{"compound": "TiO2 (titania)", "space_group": "Pca2_1", "system": "at 8 GPa", "method": "GGA-PBE", "lattice constant a [Å]": 4.997, "unit-cell parameter b [Å]": 4.673, "lattice constant c [Å]": 4.774, "density [g/cm^3]": 4.759, "nearest-neighbor distance averaged over all atoms [Å]": 1.888, "average nearest-neighbor distance at the 7-coordinate Ti site [Å]": 2.028, "lab value": "TiO2 (rutile, P42/mnm) at ambient pressure: density = 4.23 g/cm³ (natural mineral)"}
{"compound": "ordered AlAs0.5Sb0.5", "space_group": "P-4m2", "system": "+1% uniaxial strain along [110]", "method": "GGA-PBEsol", "lattice constant a [Å]": 4.198, "lattice constant c [Å]": 5.898, "density [g/cm^3]": 4.004, "nearest-neighbor distance averaged over all atoms [Å]": 2.535, "shortest Sb–neighbor distance in the first coordination shell [Å]": 2.630, "maximum first-shell bond length around antimony [Å]": 2.630}
{"compound": "Ba2MnSnO6", "space_group": "P-3m1", "system": "-1% uniaxial strain along [0001]", "method": "GGA-PBE", "lattice constant a [Å]": 5.902, "lattice constant c [Å]": 5.221, "density [g/cm^3]": 5.738, "nearest-neighbor distance averaged over all atoms [Å]": 2.135, "shortest Sn–neighbor distance in the first coordination shell [Å]": 2.098, "maximum first-shell bond length around tin [Å]": 2.098}
{"compound": "GaAlBN3", "space_group": "P3m1", "system": "at 5 GPa", "method": "GGA-PBEsol", "lattice constant a [Å]": 2.940, "lattice constant c [Å]": 7.263, "density [g/cm^3]": 4.567, "nearest-neighbor distance averaged over all atoms [Å]": 1.722, "shortest N–neighbor distance in the first coordination shell [Å]": 1.508, "maximum first-shell bond length around nitrogen [Å]": 1.920}